Computed values

Formula; Theory; Remark; Work of separation W_sep [J m-2]
Tl (10-10) [P63/mmc]/SnF4 (001) [I4/mmm]; r2SCAN+rVV10; this method failed a lab check: work of separation; 0.54